DFT results

Compound	Symmetry	Theory	Result
Ni(C₂H₈N₂)(C₂O₄)	C2/m	HSE06 hybrid DFT	theoretical band gap 3.80 eV
C19H15FeNO3	P-1	r2SCAN+rVV10	mean Bader charge (N) 0.36 e; mean Bader charge (H) 0.09 e; mean Bader charge (Fe) 0.84 e; mean Bader charge (C) -0.02 e; mean Bader charge (O) -0.74 e
ScCsF₄	Cmcm	r2SCAN meta-GGA	electron density of states mass 4.0 m_e; effective density of conduction states at 300 K 2e+20 per cm³; distance to the next conduction band 0.47 eV; hole mass 5.7 m_e; hole density of states mass 7.1 m_e; effective density of valence states at 300 K 4.8e+20 per cm³
TiVO4	I41md	r2SCAN+U	bulk modulus 256 GPa
Au₃Mg	P6₃/mmc	r2SCAN meta-GGA	resistivity times mean free path along worst axis 12.0 ×10⁻¹⁶ Ω m²
Ba4Mn2O7	Cmce	r2SCAN+U shifted to the HSE06 gap	refractive index at 589 nm (along a) 2.23; refractive index at 589 nm (along b) 2.20; refractive index at 589 nm (along c) 2.21
Pt₆LaCa₅	Cmmm	r2SCAN meta-GGA	unscreened plasma energy of free electrons 4.07 eV; least unscreened plasma energy over polarisations 3.93 eV; lowest plasmon 10.67 eV; plasmonic quality −ε1/ε2 at 633 nm 0.62; sunlight absorbed by an opaque piece 37 %; daylight through a 10 nm film 31 %
Hf₂MgK₂Se₆	C2/m	r2SCAN+rVV10	formation energy -1.57 eV per atom
InPt₇Pr₁₂	I4/mcm	r2SCAN meta-GGA	states at the Fermi level 0.74 per eV per atom
TaBa₂RbO₅	Immm	r2SCAN with spin–orbit coupling	r2SCAN gap with the coupling 3.75 eV
SrRhPdBi2	P21/m	r2SCAN+rVV10	density 9.73 g/cm³
UPtNaS₃	Cmcm	r2SCAN meta-GGA	nearest neighbours (Pt–S) 2.31 Å; nearest neighbours (U–S) 2.67 Å; nearest neighbours (Na–S) 3.04 Å
C₂₀H₂₀I₃N₄O₂Re	P1̄	r2SCAN+rVV10 shifted to the HSE06 gap	theoretical onset above band gap 0.06 eV; onset of direct absorption at 10 per μm 3.28 eV; direct absorption at 589 nm 0.00 per μm; efficiency of an ideal solar cell 0.5 μm thick by direct absorption 4.8 %
VNb₂TaTe₈	R3m	r2SCAN+rVV10	electrons per atom (filled shells, Ta 5d) 4.1; band centre from the Fermi level (filled shells, Ta 5d) -2.44 eV; electrons per atom (filled shells, Nb 4d) 4.2; band centre from the Fermi level (filled shells, Nb 4d) -2.33 eV; electrons per atom (filled shells, V 3d) 3.9; band centre from the Fermi level (filled shells, V 3d) -1.74 eV
magnesium manganese(III) oxide (MgMn₂O₄)	Imma	r2SCAN+U	elastic constant (C44) 79.0 GPa; elastic constant (C55) 87.3 GPa; elastic constant (C66) 40.1 GPa
CdYb₂Ge₂	P4/mbm	r2SCAN meta-GGA	mean Bader basin volume (Yb) 17.1 Å³; mean Bader basin volume (Cd) 26.3 Å³; mean Bader basin volume (Ge) 25.9 Å³
GaFe₁₄Si	P4/mmm	r2SCAN meta-GGA	electrons per atom (filled shells, Si 3p) 3.3; band centre from the Fermi level (filled shells, Si 3p) -4.64 eV
Fr2Li2SiO4	P-1	r2SCAN meta-GGA	hole mass (at 15° from the normal to the ab plane) 3.2 m_e; hole mass (at 18° from a) 4.3 m_e; hole mass (at 9° from b) 19 m_e
ThRb₅F₉	Cmc2₁	r2SCAN meta-GGA	field gradient Vzz (Th) -16.3 ×10²¹ V/m²; field gradient's asymmetry (Th) 0.32; quadrupole coupling size (Th) 1225 MHz; highest NQR line (Th) 360 MHz
HgCeF₆	Fm3̄m	r2SCAN with spin–orbit coupling	valence spin splitting 0.00 meV; valence spin splitting coefficient α 0.00 eV Å; conduction spin splitting 0.00 meV; conduction spin splitting coefficient α 0.00 eV Å
SnFeZnF₆	C2	r2SCAN+U	bulk over shear modulus 3.03; longitudinal sound speed 4.31 km/s; transverse sound speed 2.07 km/s; mean sound speed 2.32 km/s; Debye temperature 284 K; minimum lattice thermal conductivity 0.79 W/(m K)
Rh₂Mn	Pnma	r2SCAN meta-GGA	plasma frequency 3.14 eV; rms Fermi velocity 2.31 ×10⁵ m/s; resistivity times mean free path 12.6 ×10⁻¹⁶ Ω m²; lowest plasma frequency 2.06 eV; highest plasma frequency 3.73 eV; resistivity times mean free path along best axis 9.98 ×10⁻¹⁶ Ω m²
Y2HfZrP4	P2/m	r2SCAN meta-GGA	electrons per atom (filled shells, Y 4d) 2.1; electrons per atom (filled shells, Hf 5d) 2.9; electrons per atom (filled shells, Zr 4d) 2.9; electrons per atom (filled shells, P 3p) 3.9; band centre from the Fermi level (filled shells, P 3p) -3.62 eV
PtRhW₂	P4/mmm	r2SCAN meta-GGA	permittivity at 633 nm (ε1) 1.5; permittivity at 633 nm (ε2) 37